| compound | space group | theory | remark | E_f [eV/atom] |
|---|---|---|---|---|
| Mn2FeHf3Sb6 | P-31m | r2SCAN | - | -0.37 |
| orthorhombic Sn4N | Cmmm, #65 | r2SCAN | - | 0.49 |
| SrPdBr6 | R-3m | r2SCAN | - | -1.19 |
| cubic RuScCa2O6 | Fm-3m, #225 | LDA | not the ground state; doubtful | -2.78 |
| orthorhombic Pt5Mn | Cmmm, #65 | HSE06 | - | -0.43 |
| monoclinic AgSi | P21/m, #11 | r2SCAN-L | doubtful: it includes the strain energy of another functional's geometry | 0.35 |
| tetragonal Ga6InAs7 | I-4m2, #119 | PBEsol | - | -0.29 |
| tetragonal Ru2YP2 | I4/mmm, #139 | BEEF-vdW | - | -1.01 |